First-principles data

GGA-PBEsol run on CoFe, slab cut parallel to the (110) plane, about 8 Å thick, with Mo for the outermost Co finished: N(E) within ~0.2 eV of E_F = 1.206 states/eV per atom, spin polarization P close to the Fermi level = -28.98 %, largest atomic spin magnetic moment = 2.486 Bohr magnetons
GGA-PBE run on ordered NiGe0.5Si0.5 [Pmm2], (110) facet, 9.1 Å film finished: N(E) within ~0.2 eV of E_F = 0.287 states/eV per atom
GGA-PBE run on CoNiSi2 [Pmc21], (110) facet, 8.2 Å film finished: N(E) within ~0.2 eV of E_F = 0.418 states/eV per atom
GGA-PBEsol run on CMo [F-43m], (110) facet, 11.5 Å film finished: N(E) within ~0.2 eV of E_F = 0.544 states/eV per atom
GGA-PBE run on MoRh [P-6m2], (11-20) facet, 8.2 Å film finished: N(E) within ~0.2 eV of E_F = 1.232 states/eV per atom
PW91 run on B2 AlNi, (110) facet, 6.1 Å film finished: N(E) within ~0.2 eV of E_F = 0.475 states/eV per atom
r2SCAN meta-GGA run on Al5Ni4Pt [P4/mmm], (110) facet, 6.1 Å film finished: N(E) within ~0.2 eV of E_F = 0.460 states/eV per atom
GGA-PBEsol run on Al2CoIr, slab cut parallel to the (110) plane, about 8 Å thick, with Ge for the outermost Al finished: N(E) within ~0.2 eV of E_F = 0.521 states/eV per atom